Sb substituting for Ge in MnGaGe (P4/nmm) (1 in 8) was studied in BEEF-vdW (remark: doubtful: it includes the strain energy of another functional's geometry), where its ΔE_sub equals 0.58 eV.
Within PBEsol, substitutional cadmium on the gallium site (CdGa) (site 4 of 4) in rhombohedral ordered In0.125Ga0.5Al0.375Sb (R3m, no. 160) (1 of 16 replaced) is found to have a ΔE_sub of 0.58 eV.